Computed values

When the reaction Zn-O + H2 → Zn-H + H-O of one molecule with one Zn-O bond in InGaZnO$_{4}$ in the amorphous state (at one 1.99 Å bond picked as typical, with the attacked Zn bonded to 4 O, and the leaving O to 3 Zn and 1 In at angles of 107°, 108° and 126° to the bond, before the molecule comes) is calculated with r2SCAN+rVV10 (remark: a learned potential made the glass), the Bader charge on the attacked Zn atom is 1.29 e and the leaving O Bader charge is -1.28 e.